{"compound": "step MoBr4* + Zn* → MoBr3* + ZnBr* on Mo(110) with a preadsorbed Zn coverage of 14.3 nm⁻²", "system": "surface cell area 1.12 nm²", "method": "r2SCAN+rVV10//rev-vdW-DF2", "remark": "the same calculation in rev-vdW-DF2 missed its lab check on clean surfaces' barriers; the barrier may be too low, as DFT didn't follow the whole path; DFT didn't follow the whole path", "ΔE‡ from the separately adsorbed reactants [eV]": 0.49}
{"compound": "amorphous In-Ga-Zn oxide (In:Ga:Zn = 2:1:2)", "system": "O atom (bonded to 2 Ga and 1 Zn; 3.71 Å from the defect) at an O vacancy holding one H (charge -1; as H on metal; the missing O was bonded to 1 In, 1 Ga and 1 Zn; nearest metals Ga at 1.9 Å, Zn at 1.9 Å, In at 2.2 Å, In at 3.5 Å and Ga at 3.5 Å)", "method": "HSE06 on r2SCAN geometries", "remark": "such values missed their lab check; a learned potential made the glass; it may ionize in a larger cell; metals trap two of the electrons, and in HSE06 such forms are almost never as stable as charge +1", "NQCC C_Q for ¹⁷O [MHz]": 4.31}
{"compound": "Ruddlesden-Popper Sr4Ti3O10 with 1 Zr for Ti in 2 formula units", "system": "stress-free, space group C2/m", "method": "r2SCAN+rVV10", "remark": "not checked against measurements", "normalised weight w_O at the valence band edge": 0.98, "fraction of Ti character at the bottom of the conduction band": 0.95}
{"compound": "niobium disilicide (NbSi2)", "space_group": "P6422, No. 181", "system": "(10-10) surface plane, outer planes as cut: Nb2/Si/Si2/Nb at depths of 0.0/0.8/1.4/2.1 Å", "method": "optB88-vdW//rev-vdW-DF2", "remark": "not checked against measurements", "E_vac − EF [eV]": 3.91, "measured": "NbSi2 (P6222): work function 4.34 eV"}
{"compound": "zirconium interstitial in amorphous Ru50Ta50", "system": "relaxed from the largest voids, site-averaged", "method": "DFT (r2SCAN)", "remark": "not checked against measurements; a learned potential made the glass; some hops end in hardly any well", "E_sol at the TS of the minimum-barrier hop (vs. bulk Zr) [eV]": 2.14}
{"compound": "HBr on p(2×1)-O/W(110), 0.5 ML O in threefold hollows", "system": "molecularly adsorbed at 0.88 per nm²", "method": "RPBE", "remark": "not checked against measurements; at best metastable, as a reacted form is lower in r2SCAN+rVV10", "ΔE_ads (negative means binding) [eV]": -0.05}
{"compound": "gallium zinc oxide (amorphous, 2 Ga per 1 Zn)", "system": "Zn atom (bonded to 4 O; 2.60 Å from the defect) at interstitial H (charge +1; as a hydroxyl; nearest metals Zn at 2.3 Å, Ga at 2.4 Å, Zn at 2.6 Å, Zn at 2.8 Å and Ga at 3.1 Å)", "method": "DFT (r2SCAN)", "remark": "not checked against measurements; a learned potential made the glass; without the cell's charged background, about 0.2 eV higher per unit of positive charge; with the core hole its sign may differ", "Zn 1s XPS binding energy shift (initial-state approximation) referenced to the mean of all Zn sites in the defect-free film [eV]": -0.15, "initial-state ΔBE(Zn 1s) vs. the same atom without the defect [eV]": 0.34}
{"compound": "amorphous InGaZnO4 (cooled at 3 K/ps)", "system": "H atom (neighbours Zn at 1.74 Å (which has 4 O), In at 1.85 Å (4 O); nearest O at 2.42 and 2.50 Å) at an O vacancy holding one H (charge -1; as H on metal; the missing O was bonded to 2 Ga and 1 Zn; nearest metals Zn at 1.4 Å, Ga at 1.4 Å, Ga at 2.0 Å, Zn at 3.4 Å and Zn at 3.7 Å)", "method": "HSE06 on r2SCAN geometries", "remark": "such values missed their lab check, which had only other elements; a learned potential made the glass; it may ionize in a larger cell; metals trap two of the electrons, and in HSE06 such forms are almost never as stable as charge +1; the sign means little, as η is near 1", "²H quadrupole coupling C_Q (eQV_zz/h) [MHz]": 0.040, "EFG asymmetry parameter η": 0.92}
{"compound": "non-crystalline In–Ga–Zn oxide with [In]:[Ga]:[Zn] = 3:2:1", "system": "O atom (bonded to 3 In; 2.86 Å from the defect) at an O vacancy (charge +2; the missing O was bonded to 3 In and 1 Ga; nearest metals In at 2.1 Å, In at 2.5 Å, In at 2.5 Å, Ga at 2.8 Å and Ga at 3.7 Å)", "method": "HSE06 on r2SCAN geometries", "remark": "such values missed their lab check; a learned potential made the glass", "NQCC C_Q for ¹⁷O [MHz]": 6.24}
{"compound": "Cr grain boundary diffusion along the Σ9 (221)[1-10] symmetric tilt boundary in fcc Au", "method": "DFT (r2SCAN)", "remark": "this method missed its lab check", "relative stability of substitutional Cr (energy above the lowest-energy Cr state there) [eV]": 0.00, "excess energy of the Cr_Au–V_Au defect complex over the most favorable Cr state there [eV]": 0.41, "energy of interstitial or interstitialcy Cr above the most favourable Cr configuration there [eV]": 0.76}
{"compound": "an isolated pair of neutral Fe and Ag atoms", "system": "lowest electronic state found, relative to the separate atoms", "method": "scalar-relativistic PBE0", "remark": "not checked against measurements", "interaction energy at a separation of 0.3 Å [eV]": 7845.0, "interaction energy at a separation of 0.35 Å [eV]": 5272.7, "interaction energy at a separation of 0.4 Å [eV]": 3666.4, "interaction energy at a separation of 0.45 Å [eV]": 2632.3, "interaction energy at a separation of 0.5 Å [eV]": 1939.5, "interaction energy at a separation of 0.6 Å [eV]": 1032.4}
{"compound": "gaseous Si(NEtMe)(OMe)2⁺", "system": "singlet, cation of: (ethylmethylamido)dimethoxosilicon", "method": "ωB97X-D3(BJ)", "Si–N separation [angstrom]": 1.637, "centre-to-ligand Si–O distance [angstrom]": 1.566, "smallest N–Si–O valence angle [degrees]": 118, "maximum N-Si-O angle [degrees]": 125, "bond angle ∠(O–Si–O) [degrees]": 117}
{"compound": "wurtzite AlN with Ca on 8.33% of the cation sites and Hf on 8.33% of the cation sites", "system": "(0001) film at 0% biaxial strain, one quasi-random Al40Ca4Hf4N48 cell", "method": "DFT (LDA)", "remark": "not checked against measurements", "longitudinal acoustic velocity along c (open circuit) [km/s]": 8.68}
{"compound": "tungsten trioxide (WO3)", "space_group": "P21/c, No. 14", "system": "Y-on-W substitution", "method": "DD-RSH-CAM", "trap level Et − Ev (1-/3-) [eV]": 2.19, "trap depth Ec − Et (1-/3-) [eV]": 1.68}
{"compound": "gaseous AlMe3(C2H4)", "system": "name: (ethylene)trimethylaluminium", "method": "binary-encounter-Bethe (BEB) theory on Hartree-Fock orbitals with an ωB97M-V threshold", "remark": "not checked against measurements", "electron-impact ionisation rate coefficient for Maxwellian electrons at kT = 2 eV [m³/s]": 5.3e-16, "electron-impact ionisation rate coefficient for Maxwellian electrons at kT = 3 eV [m³/s]": 4e-15, "electron-impact ionisation rate coefficient for Maxwellian electrons at kT = 5 eV [m³/s]": 2.5e-14, "electron-impact ionisation rate coefficient for Maxwellian electrons at kT = 10 eV [m³/s]": 1.3e-13}
{"compound": "gas-phase reaction CoCp(CO)(NMe3) → CoCp(NMe3) + CO", "method": "a collision-limit estimate on CCSD(T)//PBE0-D3(BJ)", "remark": "not checked against measurements; a ground state's spin is unsure", "log10 k∞ (s⁻¹), upper bound, 200 °C": 5.1, "log10 k∞ (s⁻¹), upper bound, 300 °C": 7.3, "log10 k∞ (s⁻¹), upper bound, 400 °C": 8.8}